1. Ba4Au3 (C2/m, #12): DFT (r2SCAN) states at Fermi level with spin-orbit coupling 0.75 per eV per atom
2. CaPtBi (F-43m, #216): r2SCAN+rVV10 states at Fermi level with spin-orbit coupling 0.58 per eV per atom